{"compound": "triclinic I6In2TiTl", "space_group": "P1, No. 1", "method": "r²SCAN+U+rVV10", "energy above hull [meV/atom]": 79, "density [g/cm³]": 5.01, "formation energy with spin-orbit coupling [eV/atom]": -0.627}